{"formula": "LuTlPI", "case": "sheet", "xc": "rev-vdW-DF2", "remark": "doubtful", "electron affinity [eV]": 3.3}
{"formula": "PdPtGeSi", "sg": "No. 26", "case": "(1,1) superlattice", "xc": "MACE-MPA-0 (machine-learned potential)", "shear modulus (Hill average) [GPa]": 51.49, "Young's modulus (Hill average) [GPa]": 138.2, "highest zone-centre vibration of the computed cell [cm⁻¹]": 331.1, "Poisson's ratio (Hill average)": 0.342, "longitudinal speed of sound in a polycrystal [km/s]": 4.500, "transverse speed of sound in a polycrystal [km/s]": 2.206}